First-principles data

## ordered Ge$_{0.25}$Si$_{0.75}$ (P$\bar{6}$m2), biaxial ε$_∥$ = -1%, (0001) plane
DFT (LDA) results
calculated smallest direct gap: 0.864 eV